Simulation summary

1. gas-phase ligand exchange between SiHCl3 and GeH4 to form SiH2Cl2 and GeH3Cl: transition-state theory with Eckart tunneling on PW6B95-D3(BJ)//ωB97X-D3(BJ) (remark: not checked against measurements) log10 of the high-pressure-limit rate constant (cm³ molecule⁻¹ s⁻¹) at 100 °C -39.3, log10 of the high-pressure-limit rate constant (cm³ molecule⁻¹ s⁻¹) at 200 °C -33.7, log10 of the high-pressure-limit rate constant (cm³ molecule⁻¹ s⁻¹) at 300 °C -30.0, log10 of the high-pressure-limit rate constant (cm³ molecule⁻¹ s⁻¹) at 400 °C -27.4
2. amorphous In-Zn oxide (In:Zn = 1:5), Zn atom (bonded to 4 O at 1.96 to 2.02 Å), defect-free, quenched sample 6: r2SCAN with semicore states (remark: such values missed their lab check; a learned potential made the glass) ⁶⁷Zn quadrupole coupling C_Q (eQV_zz/h) -13.3 MHz
3. ligand substitution [Ru(C2H3O2)2(H2O)4]⁺ + C2H3O2⁻ → [Ru(C2H3O2)3(H2O)3] + H2O in aqueous solution, ligand, in any protonation state: acetate: ωB97M-V/SMD//B3LYP-D4 with 12 explicit outer waters (remark: this method missed its lab check; the method's mean absolute error on like measurements is 2.5 log units) log10 of the association constant at 25 °C 1.8, standard molar Gibbs energy of reaction at 25 °C -10.3 kJ/mol
4. SiBrI* → SiI* + Br* on the Si/Ti-terminated C54-TiSi2(131) surface (lattice parameters a < b < c): optB88-vdW//rev-vdW-DF2 (remark: not checked against measurements; a bond is so stretched that an adsorbate may be little more than its pieces) reaction energy with each species adsorbed separately -0.56 eV
5. the aqueous oxidation of the Si-H bond of Si(OH)3-H by peracetic acid with HF, 3 further explicit waters, etchant at 1 mol/L, its parts already together, multistep oxidation: LC-ωPBE-D3(BJ)/SMD//B3LYP-D4 (remark: this method missed its lab check) free energy of the pre-reaction complex with respect to the isolated reactants at 25 °C 14.1 kJ/mol, first transition-state Gibbs energy referenced to infinitely separated reactants (silicon–oxygen bond formation and 2 hydrogen transfers, 25 °C) 66.1 kJ/mol, Gibbs free energy of the intermediate (adduct) relative to the separated reactants at 25 °C 63.4 kJ/mol, relative Gibbs energy of TS2 at 25 °C (forming H–O, breaking Si–H and O–O, separated reactants = 0) 119.0 kJ/mol, ΔG of the product complex vs. separated reactants (25 °C) -458.7 kJ/mol
6. amorphous HfO2 bearing 6.7 OH groups per square nanometer, C atom (bonded to 3 H and C; one of 2 alike) of intact adsorbed acetylacetone (enol), surface coverage 0.84 nm⁻²: PBEsol ΔSCF on r2SCAN+rVV10 geometries (remark: not checked against measurements; one small patch, and a learned potential made the glass) core-level C 1s binding-energy shift relative to C bonded to 3 H and C in gaseous Hacac, a mean over 2 such atoms -1.18 eV
7. β-ZrF4(100) carrying one extra ZrF4 formula unit, reaction Zr* + 4 F* + 2 Htfac(g) → ZrF2(tfac)2(g) + 2 HF(g) (tfac = trifluoroacetylacetonate) at the added Zr atom (originally bonded to 6 F), 1.54 nm² surface cell: HSE06-D3(BJ)//r2SCAN+rVV10 (remark: r2SCAN+rVV10 missed its lab check on which materials etch) overall reaction energy per atom removed 1.27 eV
8. Y (space group No. 194), brittle cleavage parallel to the (11-20) crystallographic plane, interlayer spacing 1.84 Å at the cleavage plane: r2SCAN meta-GGA (remark: a lower, probably false magnetic state was set aside) rigid-body separation energy E_sep at a crack opening of 0.15 Å 0.027 J m-2, rigid-body separation energy E_sep at a crack opening of 0.3 Å 0.100 J m-2, rigid-body separation energy E_sep at a crack opening of 0.45 Å 0.204 J m-2, rigid-body separation energy E_sep at a crack opening of 0.6 Å 0.327 J m-2, rigid-body separation energy E_sep at a crack opening of 0.8 Å 0.507 J m-2, rigid-body separation energy E_sep at a crack opening of 0.9 Å 0.599 J m-2
9. bare NiSi(010), in the setting Pnma, whose b is the shortest axis, surface Si atom (bonded to 4 Ni and Si, and to Cl of the adsorbate; level with the adsorbate-free surface's top heavy atom) beside intact adsorbed AlMeCl2, coverage 0.89 per nm²: RPBE ΔSCF on r2SCAN+rVV10 geometries (remark: its lab check passed, but had no case like this; the thin slab distorts; the surface is metastable, as it has a lower form; at best metastable, as a reacted form is lower) Si 2p3/2 core-level binding energy (CLBE, Fermi-level reference, aligned to one measured peak) 100.00 eV, binding energy offset of the silicon 2p3/2 photoemission peak from the substrate's own peak 0.32 eV
10. niobium silicide (NbSi2) (space group No. 180), Ge diffusion via vacancies, on the Si sublattice, in a pair with one Si vacancy: r2SCAN meta-GGA (remark: not checked against measurements; activation energies built on it missed their lab check) migration barrier within the (001) plane 0.82 eV, Em (3D), upper bound 0.93 eV, highest saddle-point energy for solute jumps, relative to the most stable solute–vacancy pair 0.45 eV
11. α-cristobalite SiO2(101) with a single-silanol density of 4.9 nm⁻², band of the Si-O stretch of O bonded to Hf and Si (mixed with the Hf-O stretch of O bonded to Hf and Si; one mode per cell) at the reacting site before the step O-HfCl3* + HCOOH → O-HfCl2(O2CH)* + HCl (earlier: HfCl4 binds at O-H and loses Cl as HCl), cell area 1.6 nm²: rev-vdW-DF2 (remark: not checked against measurements) IR intensity per cell from the dynamic dipole normal to the surface 370 km/mol
12. amorphous In-Zn oxide (In:Zn = 1:3), Zn atom (bonded to 4 O; 3.74 Å from the defect) at an O vacancy holding two H (charge 0; as two H on metals; the missing O was bonded to 3 In and 1 Zn; nearest metals In at 1.7 Å, Zn at 2.3 Å, In at 2.4 Å, In at 2.7 Å and In at 3.6 Å): HSE06 on r2SCAN geometries (remark: such values missed their lab check; a learned potential made the glass; the sign means little, as η is near 1) ⁶⁷Zn quadrupole coupling C_Q (eQV_zz/h) -23.9 MHz